Computed values

At the PET-OMat-S (machine-learned potential) level, In3Rh2 (space group P-3m1) (uniaxial [0001] strain of -2.4%) shows an E(ε) − E(0) of 5.837 meV/atom and a uniaxial stress σ (positive in tension) of -4.206 GPa.
At the DFT (PBEsol) level, normal spinel Al2MgO4 (uniaxial [110] strain of +2%) shows an E(ε) − E(0) of 2.979 meV/atom and a uniaxial stress σ (positive in tension) of 4.964 GPa.
According to DFT (r2SCAN), ordered Sc0.25Ga0.5Al0.25N (space group Cmmm) (+3% (010) biaxial strain) has an E(ε) − E(0) of 17.89 meV/atom and a mean in-plane stress σ_∥ (positive = tensile) of 9.386 GPa.
According to DFT-LDA, CsRb2MgBr5 (space group Immm) (-1.5% biaxial strain in the (100) plane) has an E(ε) − E(0) of 2.470 meV/atom and a mean in-plane stress σ_∥ (positive = tensile) of -0.795 GPa.
According to PET-OMat-S (machine-learned potential), BiAlScLiO6 (space group R3) (uniaxial [1-100] strain of +3%) has an E(ε) − E(0) of 5.062 meV/atom and a uniaxial stress σ (positive in tension) of 4.702 GPa.
At the DFT (r2SCAN) level, chalcopyrite ZnSnP2 (space group I-42d) (+2.4% biaxial strain in the (100) plane, other dimensions held) shows an E(ε) − E(0) of 12.86 meV/atom and a mean in-plane stress σ_∥ (positive = tensile) of 3.599 GPa.
According to DFT (r2SCAN), c-In2O3 (+3% equibiaxial strain in (111), other strain components zero) (remark: doubtful: two programs disagree under PBEsol) has an E(ε) − E(0) of 25.63 meV/atom.
At the DFT (r2SCAN) level, ordered Cs0.5Rb0.5AuTeSe2 (space group C2) (ε = +1% along [100], all other strain components zero) shows an E(ε) − E(0) of 0.387 meV/atom and a uniaxial stress σ (positive in tension) of 0.356 GPa.